Calculated properties

## the reaction Al(CH3CH(CH2)CH3)2(acac)* → Al(CH3CH(CH2)CH3)2* + acac* on Al/Cu-terminated η2-CuAl(001) (axes b < c < a), acac: acetylacetonate
optB88-vdW//rev-vdW-DF2 results
remark: this method puts whole depositions too far uphill
reaction energy (each species adsorbed separately): 0.99 eV

## clean (110) surface of GaSb, recoil ejection of Ga from the surface, Ga knocked outward at 0° to the surface normal, starting 0.77 Å below the highest atom, 3 Ga-Sb bonds to the substrate, 1.58 nm² supercell at 0 K
r2SCAN molecular dynamics results
remark: not checked against measurements
threshold recoil energy: 5.23 eV
ratio of the threshold recoil energy to the frozen-atom removal energy: 1.08

## amorphous mixed oxide of indium, gallium and zinc in the atomic proportions 1:2:1, Ga atom (bonded to 5 O; 2.64 Å from the defect) at interstitial H (charge -1; as H on metal; nearest metals Ga at 1.5 Å, Ga at 2.6 Å, Ga at 2.8 Å, Ga at 3.4 Å and Zn at 3.4 Å)
LAK on r2SCAN geometries results
remark: such values missed their lab check; a learned potential made the glass; usually not the lowest form at this charge; includes a lasting rearrangement of the glass
quadrupole coupling C_Q of ⁷¹Ga: -24.7 MHz

## substitutional germanium (Ge_Ga) with additional hydrogen near the a-HfO₂/a-InGaZnO₄ heterointerface, 2.9 Å deep in a-InGaZnO₄, measured from interface 1
DFT (r2SCAN) results
remark: one site in one model; not checked against measurements
binding energy (positive if bound) relative to a free H atom (Fermi level at the VBM of amorphous InGaZnO4): 4.43 eV
binding energy (positive if bound) relative to a free H atom (Fermi level at mid-gap of amorphous InGaZnO4): 3.68 eV
binding energy (positive if bound) relative to a free H atom (Fermi level at the CBM of amorphous InGaZnO4): 2.92 eV

## O_i defect in amorphous In-Zn oxide, cation ratio In:Zn = 1:3, at a site where it rests at charge 0 as a peroxide ion, with O bonded to Zn at 2.01 Å, Zn at 2.09 Å, In at 2.21 Å, and O bonded to Zn at 1.97 Å, In at 2.15 Å, Fermi level at the conduction band minimum, against ½O2
DFT (r2SCAN) results
remark: a learned potential made the glass; not checked against measurements, and a related check on crystals missed; one site in one model
formation energy (charge 0): 0.58 eV
formation energy (charge -2): -0.14 eV

## polar orthorhombic (Pca21) Hf0.5Zr0.5O2 with Ca on 6.25% of the cation sites and Ta on 12.5% of the cation sites, stress-free, one quasi-random Hf13Zr13Ta4Ca2O64 cell
r2SCAN+rVV10 results
mean Bader charge of Ta: 3.03 e
mean Bader charge of Hf: 2.73 e
mean Bader charge of Zr: 2.69 e
mean Bader charge of Ca: 1.58 e
mean Bader charge of O: -1.34 e

## Pd5 cluster on Ir(111), lowest in energy among the flat-lying isomers
r2SCAN+rVV10 results
shortest Pd-Pd distance within the cluster: 2.73 Å
shortest distance to a surface Ir atom: 2.62 Å
net Bader charge on the cluster: -0.05 e
net Hirshfeld spin moment on the cluster: 0.0 μB
adhesion energy against the free cluster frozen in this shape (positive if bound): 13.55 eV

## solid Pt(cod)(Me)Br, molecular crystal, space group P212121, 4 formula units per primitive cell
rev-vdW-DF2 results
remark: this method missed its lab check on differences between like compounds
change in zero-point energy on sublimation: -0.5 kJ/mol

## O vacancy with 2 added H atoms near the amorphous HfO₂/amorphous SiO₂ interface, 1.5 Å deep in a-SiO₂, measured from interface 1
DFT (r2SCAN) results
remark: one site in one model; includes a wider rearrangement of the stack; not checked against measurements
binding energy (positive if bound) relative to 2 free H atoms (charge 0 before and after): 5.70 eV

## Al_i in amorphous Hf₂Si₂O₅N₂, ensemble mean over amorphous models, lowest-energy site in each
DD-PBE0 on r2SCAN geometries results
remark: not checked against measurements; a learned potential made the glass; charge or spin leaves the guest in some cells; a charge between them is left out, as it didn't stay on the guest
transition level above valence band (+3/+1): 3.18 eV

## ruthenium monosilicide in Pm3̄m, pulled along [111] under a steady isostatic pressure of 8 GPa, otherwise free to deform, stress and strain zeroed after pressurization
DFT (r2SCAN) results
remark: past the first instability in r2SCAN
stiffness of the softest long-wavelength acoustic wave (at 10% tensile strain): 71.2 GPa
stiffness of the softest long-wavelength acoustic wave (at 17.5% tensile strain): 29.8 GPa

## Σ3 (111)[1-10] symmetric tilt grain boundary in fluorite NiSi2, extension normal to the interface at 0 K, in-plane cell vectors frozen, 30-site bicrystal, minimum width 3.8 Å, interfaces 16 Å apart, 450 eV kinetic energy cutoff, strain relative to the solute-free bicrystal length, tensile stress positive
DFT (PBEsol) results
remark: not fully relaxed
normal stress (at 9.75% strain): 9.6 GPa
normal stress (at 10.5% strain): 8.2 GPa
normal stress (at 12% strain): 8.9 GPa

## cyclo[CH(O)CHCHCHCHCH](ads) + O(ads) → cyclo[CCHCH(O)CHCHCH](ads) + OH(ads) on W(110)
rev-vdW-DF2 results
remark: this method missed its lab check
activation barrier from the separately adsorbed reactants: 1.56 eV

## H_i defect in amorphous In-Mg oxide, cation ratio In:Mg = 5:1, independent structural model 1 with 145 atoms
HSE06 (relaxed in HSE06) + transition-state theory with r2SCAN prefactors results
remark: a learned potential made the glass; the activation energy is too high, to judge by measurements on In-Ga-Zn oxides
activation energy of the defect's diffusivity (charge +1, 100 to 400 °C): 1.24 eV
log10 of the diffusivity's Arrhenius prefactor in cm²/s (charge +1, 100 to 400 °C): -2.4

## interstitial Fe atom in fluorinated silicate glass (SiOF) containing 7% F, in the -1 charge state, mean over the most stable site of each cell
DFT (r2SCAN) results
remark: this method missed its lab check; the glass is a bond-switching model
distance from Fe to its nearest atom: 1.94 Å

## γ-InSe (R3m) with Br on 2% of the Se sites (3.4×10²⁰ cm⁻³), bulk layered crystal, periodic array of neutral dopants, site beside 3 In (in its layer's upper half, along z), at the undoped r2SCAN+rVV10 lattice, site symmetry 3m, no spin-orbit coupling
r2SCAN on r2SCAN+rVV10 geometries results
remark: not checked against measurements; another form is close in energy, and other methods may prefer it
band velocity relative to the undoped band's (corrected for the array's band folding, at the Fermi surface): 0.95
spectral weight kept by the unfolded band (at the Fermi surface): 88 %
share of the band on Br (at the Fermi surface): 2.9 %
share of the band on the replaced atom before doping (at the Fermi surface): 0.7 %

## AlI₃ on NiAl(110) with mixed Al/Ni termination and an iPr-dad precoverage of 1.2 per nm², 1.64 nm² cell, iPr-dad: 1,4-diisopropyl-1,4-diazabutadiene
RPBE//rev-vdW-DF2 results
remark: the same calculation in rev-vdW-DF2 missed its lab check on clean surfaces; an adsorbed state may be short-lived
adsorption energy (negative if bound): -0.46 eV

## OH-terminated α-Al₂O₃(0001) with terminal and bridging OH densities of 5.1 and 5.1 nm⁻², respectively, Br atom (bonded to Al of the surface; accepting an H bond from O) of reacted HBr (split into Br (on Al) and H (on O)), adsorbed at an areal density of 0.73/nm²
r2SCAN ΔSCF on r2SCAN+rVV10 geometries results
remark: its lab check passed, but had no case like this; other products may be lower
core-level Br 3d5/2 binding energy (from the vacuum level of the adsorbate-free surface, calibrated to one measured line): 74.66 eV

## Mo_Sc at the Σ11 (113)[11̄0] symmetric tilt boundary in L1_2-ordered Al₃Sc, solute coverage of one atom per 1.11 nm²
DFT (PBEsol) results
remark: not checked against measurements
segregation energy from a substitutional site in bulk Al3Sc (negative if bound) (most stable site): -0.76 eV

## ZrO₂(1̄11) (monoclinic, fluorinated surface, 18.0 F/nm²), reaction Zr(Me2amd)2* + F* + H(Me2amd)(g) → Zr(Me2amd)3* + HF(g) (Me2amd = N,N'-dimethylacetamidinate) at a top Zr atom (originally bonded to 6 F; already out on the surface, 6.4 Å from its lattice site), on a reconstructed surface, cell area 1.33 nm²
r2SCAN+rVV10 results
remark: not checked against measurements; includes a rearrangement of the surface; the surface has many rebuilt forms, and lower ones may exist; the surface is metastable, as it has a lower form
reaction energy of the ligand's uptake: 0.50 eV

## the transition state of the gas-phase protolysis ScCp3 + N2H4 → Sc(NH2NH)Cp2 + CpH, singlet path, step 2 of 2
ωB97X-D3(BJ) results
magnitude of the imaginary frequency: 1422 cm-1
total Hirshfeld charge on the first reactant's atoms: -0.11 e

## otherwise clean GaAs(110), reaction In(CH3)2* → InCH3* + CH3* (decomposition of an adsorbed fragment; the group's CH3 moves to a surface Ga atom that is three or more bonds from its site, and its In atom bonds to a surface As atom that is two bonds from its site) at two bonded surface atoms (Ga-CH3 and As-In(CH3)2), 1.35 nm² cell
RPBE//r2SCAN+rVV10 results
remark: not checked against measurements; the surface rearranged as it relaxed
reaction energy (to the product, at the best site found): -0.20 eV

## interstitial Li near the interface of amorphous HfO2 on amorphous In3GaZn2O8, 0.3 Å into the amorphous In3GaZn2O8 from interface 2, bonded to 4 O + 1 Zn at charge +1
hybrid DFT (HSE06) results
remark: one site in one model; shallow levels aren't counted
stable charge across the gap of amorphous In3GaZn2O8: 1 e

## threefold-coordinated Ga atom with one dangling bond and three N neighbours, near the interface between SiO₂ and the polar faces of GaN, 0.7 Å into the GaN from interface 1, the Ga face, (0001), of GaN against SiO2, total charge 0, reaction: among the atoms of Ga-F + H2O, a step that breaks Ga-O, Ga-F and O-H and forms Ga-O, Ga-O and F-H
HISS results
remark: one path at one site in one model; an end point may not be fully relaxed; may include a change elsewhere in the stack; not checked against measurements
reaction energy (final less initial state): 1.56 eV